crystal & case & functional & remark & Hf-O bond length (min) [Å] & longest Hf–O bond [Å] & hafnium–carbon bond distance to the adsorbate [Å] \\
\hline
clean m-HfO2(-111) & surface Hf atom (bonded to 6 O, and to C of the adsorbate; 0.9 Å below the adsorbate-free surface's top heavy atom; one of 2 alike) beside the adsorbed product of the step CCTBA → CO* + C11H10Co2O5* (CCTBA dissociates at its Co-C bond), adsorbate coverage of 0.76 per nm² & r2SCAN+rVV10 & the product may have lower forms & 2.01 & 2.27 & 2.82 \\